First-principles data

Compound, Symmetry, Case, Functional, Theoretical lowest direct bandgap [eV]
InAlSb2, P-4m2, +2% biaxial strain in the (110) plane, GW (G₀W₀@PBE), 0.815
AuBiCl4, "Cmmm, #65", -, LDA (VWN), 0.773